Calculated properties

Formula; Space group; System; Method; Result
InGaN2; P3m1; -1.2% uniaxial strain along [0001]; AM05; "strain energy 1.572 meV/atom; uniaxial stress (tension positive) -3.047 GPa"
Mo2WZrS8; Pmm2, #25; +1% [100] uniaxial strain; optB88-vdW; volume per atom 19.5 Å³ per atom
MnNbC; I-4m2, #119; -; PET-OMat-S (machine-learned potential); C44 65.09 GPa
GaIn3O6; R3, #146; (0001) plane strained biaxially by +1.2%; HSEsol; calculated lowest direct bandgap 2.582 eV